First-principles data

Within r2SCAN meta-GGA, the (101) surface of In (I4/mmm) (body-centred tetragonal structure, 16.3 Å slab, relaxed in the 1×1 cell, cut between atomic planes 2.72 Å apart, for the outermost In atom) (remark: in r2SCAN the structure is unstable, or nearly so, even before it's strained) is found to have an atomic displacement along the outward surface normal from the bulk-truncated position of 0.00 Å, a displacement parallel to the surface from the ideal bulk site of 0.00 Å, a Bader effective charge Q of 0.04 e and a closest In–In separation of 3.227 Å. The (211) surface of RuAl (Pm-3m) (15.8 Å slab, relaxed in the 1×1 cell, cut between atomic planes 1.22 Å apart, with Ru and Al outermost on both sides, for the Al atom 1.16 Å below the outermost atom) was studied in r2SCAN meta-GGA (remark: r2SCAN probably overstates the clean faces' magnetism), where its atomic displacement along the outward surface normal from the bulk-truncated position equals -0.04 Å, its displacement parallel to the surface from the ideal bulk site equals 0.11 Å, its Bader effective charge Q equals 1.91 e, its shortest aluminum-ruthenium distance equals 2.544 Å and its atomic moment μat equals 0.01 Bohr magnetons. Within DFT (PBEsol), the surface step with line direction [1-10] on the (110) plane of tungsten disilicide (C11b structure, unreconstructed, one layer high, from the vicinal (1 1 -1) surface with terraces 7.8 Å wide, third lowest-energy edge termination in PBEsol at midway chemical potentials, whose least coordinated atom is W with 5 neighbours, with 1 fewer Si atom per period than the crystal and its terraces would have, for the Si atom with 7 neighbours within 3.13 Å) is found to have a z − z_bulk (z along the outward normal of the vicinal surface) of 0.01 Å and an average relative bond-length change Δd/d_bulk of 0.0 %. The step along [011] on the (100) surface of TiN (Fm-3m) (unreconstructed, one layer high, from the vicinal (5 -1 1) surface with terraces 7.4 Å wide, lowest-energy edge termination in PBEsol at midway chemical potentials, whose least coordinated atom is N with 3 neighbours, with 0.5 more N atoms per period than the crystal and its terraces would have, for the N atom with 3 neighbours within 2.53 Å) was studied in DFT (PBEsol), where its z − z_bulk (z along the outward normal of the vicinal surface) equals -0.14 Å and its average relative bond-length change Δd/d_bulk equals -8.4 %. Within DFT (PBEsol), the B step edge (close-packed, triangular microfacet) on the (111) face of rhodium (Fm-3m, No. 225) (unreconstructed monolayer-high step modeled by a (775) vicinal slab with 14.6 Å terraces, at the Rh site having 11 neighbors within a radius of 3.20 Å) is found to have a z − z_bulk (z along the outward normal of the vicinal surface) of 0.05 Å, an average relative bond-length change Δd/d_bulk of -0.1 % and a centroid of the occupied d-projected DOS with respect to EF of -2.91 eV. The (0001) face of lanthanum oxide (P-3m1, No. 164) (A-type structure, 18.4 Å slab, relaxed in the 1×1 cell, cut between atomic planes 1.79 Å apart, with O outermost on both sides, for the La atom 0.61 Å below the outermost atom) was studied in r2SCAN meta-GGA, where its atomic displacement along the outward surface normal from the bulk-truncated position equals 0.00 Å, its displacement parallel to the surface from the ideal bulk site equals 0.00 Å, its Bader effective charge Q equals 2.09 e and its shortest lanthanum-oxygen distance equals 2.35 Å. The (100) surface of HfN (Fm-3m) (15.8 Å slab, relaxed in the 1×1 cell, cut between atomic planes 2.26 Å apart, with Hf and N outermost on both sides, for the outermost N atom) was studied in r2SCAN meta-GGA, where its atomic displacement along the outward surface normal from the bulk-truncated position equals 0.07 Å, its displacement parallel to the surface from the ideal bulk site equals 0.00 Å, its Bader effective charge Q equals -1.92 e and its shortest nitrogen-hafnium distance equals 2.269 Å. Within r2SCAN meta-GGA, the (111) face of silver (Fm-3m, No. 225) (16.6 Å thick slab, relaxed (1×1) surface, cleaved between atomic layers 2.37 Å apart, Ag atom 2.36 Å below the topmost atom) is found to have an atomic displacement along the outward surface normal from the bulk-truncated position of -0.01 Å, a displacement parallel to the surface from the ideal bulk site of 0.00 Å, a Bader effective charge Q of 0.02 e and a closest Ag–Ag separation of 2.893 Å. Within DFT (PBEsol), the surface step with line direction [1-11] on the (110) plane of molybdenum disilicide (C11b structure, unreconstructed, one layer high, from the vicinal (2 1 -1) surface with terraces 5.9 Å wide, lowest-energy edge termination in PBEsol at midway chemical potentials, whose least coordinated atom is Si with 5 neighbours, stoichiometric, for the Mo atom with 7 neighbours within 3.13 Å) is found to have a z − z_bulk (z along the outward normal of the vicinal surface) of -0.13 Å, an average relative bond-length change Δd/d_bulk of -2.3 % and a centroid of the occupied d-projected DOS with respect to EF of -2.24 eV. Within DFT (PBEsol), the B step edge (close-packed, triangular microfacet) on the (111) face of cobalt disilicide (fluorite structure, unreconstructed, terrace ending in a whole Si-Co-Si layer, one layer high, from the vicinal (221) surface with terraces 10.8 Å wide, lowest-energy edge termination in PBEsol at midway chemical potentials, whose least coordinated atom is Co with 6 neighbours, stoichiometric, mean over the Si atoms with 7 neighbours within 2.76 Å) is found to have a z − z_bulk (z along the outward normal of the vicinal surface) of -0.04 Å and an average relative bond-length change Δd/d_bulk of -0.8 %. Within DFT (PBEsol), the open step along [11-2] on the (111) surface of NiSi2 (fluorite structure, unreconstructed, terrace ending in a whole Si-Ni-Si layer, one layer high, from the vicinal (132) surface with terraces 7.6 Å wide, second lowest-energy edge termination in PBEsol at midway chemical potentials, whose least coordinated atom is Si with 5 neighbours, with 1 more Si atom per period than the crystal and its terraces would have, mean over the Si atoms with 6 neighbours within 2.80 Å) is found to have a z − z_bulk (z along the outward normal of the vicinal surface) of -0.11 Å and an average relative bond-length change Δd/d_bulk of -1.8 %. Within r2SCAN meta-GGA, the (10-10) face of zinc oxide (P63mc, No. 186) (WZ, 19.6 Å slab, (1×1) relaxed, cut through a 1.87 Å layer gap, Zn+O termination on each face, O site 0.93 Å below the top atom) is found to have an atomic displacement along the outward surface normal from the bulk-truncated position of -0.02 Å, a displacement parallel to the surface from the ideal bulk site of 0.02 Å, a Bader effective charge Q of -1.25 e and a shortest oxygen-zinc distance of 1.917 Å. The (210) face of silicon (Fd-3m, No. 227) (18.2 Å thick slab, relaxed (1×1) surface cell, cleaved between planes 0.61 Å apart, topmost Si atom) was studied in r2SCAN meta-GGA, where its atomic displacement along the outward surface normal from the bulk-truncated position equals -0.13 Å, its displacement parallel to the surface from the ideal bulk site equals 0.75 Å, its Bader effective charge Q equals 0.19 e and its closest Si–Si separation equals 2.335 Å. Within DFT (PBEsol), the step along [010] on the (100) surface of Mo (Im-3m) (unreconstructed, one layer high, from the vicinal (301) surface with terraces 4.7 Å wide, for the Mo atom with 13 neighbours within 3.25 Å) is found to have a z − z_bulk (z along the outward normal of the vicinal surface) of 0.03 Å, an average relative bond-length change Δd/d_bulk of -0.5 % and a centroid of the occupied d-projected DOS with respect to EF of -2.90 eV. Within r2SCAN meta-GGA, the (100) face of zirconium nitride (Fm-3m, No. 225) (16.1 Å thick slab, relaxed (1×1) surface cell, cleaved between planes 2.29 Å apart, both surfaces terminated by Zr and N, topmost N atom) is found to have an atomic displacement along the outward surface normal from the bulk-truncated position of 0.04 Å, a displacement parallel to the surface from the ideal bulk site of 0.00 Å, a Bader effective charge Q of -1.91 e and a shortest nitrogen-zirconium distance of 2.299 Å. The surface step with line direction [1-10] on the (110) plane of nickel monoaluminide (Pm-3m, No. 221) (stepped (5 5 -1) surface, terraces 14.3 Å across, non-reconstructed one-layer step, edge termination of second-lowest PBEsol formation energy with chemical potentials halfway between their limits, most undercoordinated atom Ni (7 neighbors), depleted in Al by 0.5 atoms per repeat length relative to bulk and terraces, values for the Ni with 13 neighbors inside a 2.98 Å radius) was studied in DFT (PBEsol), where its z − z_bulk (z along the outward normal of the vicinal surface) equals 0.08 Å, its average relative bond-length change Δd/d_bulk equals 0.4 % and its centroid of the occupied d-projected DOS with respect to EF equals -2.04 eV. The (10-11) surface of Be (P63/mmc) (15.5 Å slab, relaxed in the 1×1 cell, cut between atomic planes 1.43 Å apart, for the Be atom 0.23 Å below the outermost atom) was studied in r2SCAN meta-GGA, where its atomic displacement along the outward surface normal from the bulk-truncated position equals 0.03 Å, its displacement parallel to the surface from the ideal bulk site equals 0.07 Å and its closest Be–Be separation equals 2.152 Å. Within r2SCAN meta-GGA, the (111) surface of RhAl (Pm-3m) (15.5 Å slab, relaxed in the 1×1 cell, cut between atomic planes 0.86 Å apart, with Al outermost on one side and Rh on the other, on the side cut with Rh outermost, for the Al atom 2.39 Å below the outermost atom) is found to have an atomic displacement along the outward surface normal from the bulk-truncated position of 0.01 Å, a displacement parallel to the surface from the ideal bulk site of 0.00 Å, a Bader effective charge Q of 2.10 e and a shortest aluminum-rhodium distance of 2.387 Å. The open step edge parallel to [1-100] between (0001) terraces of cobalt (P63/mmc, No. 194) (average over 8-fold coordinated Co atoms (neighbors within 2.92 Å) and both alternating single-layer steps on the unreconstructed stepped (11-26) surface with 3.7 Å wide terraces) was studied in DFT (PBEsol), where its z − z_bulk (z along the outward normal of the vicinal surface) equals -0.07 Å, its average relative bond-length change Δd/d_bulk equals -1.7 %, its centroid of the occupied d-projected DOS with respect to EF equals -2.03 eV and its atomic moment μat equals 1.74 Bohr magnetons. Within r2SCAN meta-GGA, the (310) face of aluminum (Fm-3m, No. 225) (15.8 Å thick slab, relaxed (1×1) surface cell, cleaved between planes 0.63 Å apart, topmost Al atom) is found to have an atomic displacement along the outward surface normal from the bulk-truncated position of -0.12 Å, a displacement parallel to the surface from the ideal bulk site of 0.05 Å, a Bader effective charge Q of -0.06 e and a closest Al–Al separation of 2.741 Å. The (211) face of zirconium carbide (Fm-3m, No. 225) (15.4 Å slab, relaxed in the 1×1 cell, a cut that shares one atomic plane's atoms between the two sides, with C outermost on one side and Zr on the other, on the side cut with Zr outermost, for the Zr atom 0.92 Å below the outermost atom) was studied in r2SCAN meta-GGA (remark: may depend on the slab's thickness; a molecule has left the face, so the crystal has begun to decompose; r2SCAN probably overstates the clean faces' magnetism), where its atomic displacement along the outward surface normal from the bulk-truncated position equals -0.13 Å, its displacement parallel to the surface from the ideal bulk site equals 0.05 Å, its Bader effective charge Q equals 1.29 e, its shortest zirconium-carbon distance equals 2.186 Å and its atomic moment μat equals 0.30 Bohr magnetons. Within r2SCAN meta-GGA, the (110) surface of InSb (F-43m) (18.5 Å slab, relaxed in the 1×1 cell, cut between atomic planes 2.32 Å apart, with In and Sb outermost on both sides, for the In atom 2.49 Å below the outermost atom) is found to have an atomic displacement along the outward surface normal from the bulk-truncated position of 0.11 Å, a displacement parallel to the surface from the ideal bulk site of 0.03 Å, a Bader effective charge Q of 0.49 e and a shortest indium-antimony distance of 2.851 Å. Within r2SCAN meta-GGA, the (10-11) face of silica (P3121, No. 152) (α-quartz structure, 16.7 Å slab, relaxed in the 1×1 cell, a corrugated cut whose sides interlock by 0.76 Å, with O outermost on both sides, for the O atom 1.09 Å below the outermost atom) (remark: the slab may have begun to change phase, so it may depend on the thickness; the indices depend on the axes' setting, which may be turned 180° about c from the usual one) is found to have an atomic displacement along the outward surface normal from the bulk-truncated position of -0.22 Å, a displacement parallel to the surface from the ideal bulk site of 0.21 Å, a Bader effective charge Q of -1.63 e and a shortest oxygen-silicon distance of 1.613 Å. Within r2SCAN meta-GGA, the (100) surface of Pt2Si (I4/mmm) (15.8 Å slab, relaxed in the 1×1 cell, cut between atomic planes 1.97 Å apart, with Pt and Si outermost on both sides, for the Pt atom 2.06 Å below the outermost atom) is found to have an atomic displacement along the outward surface normal from the bulk-truncated position of -0.01 Å, a displacement parallel to the surface from the ideal bulk site of 0.02 Å, a Bader effective charge Q of -0.76 e and a shortest platinum-silicon distance of 2.461 Å.